Calculated properties

cadmium hafnium tin oxide (Cd2HfSnO6) (R3) by MS2 (remark: doubtful: it includes the strain energy of another functional's geometry) → alloy formation enthalpy from the R3c parent compounds CdSnO3 and CdHfO3 -3.781 meV atom⁻¹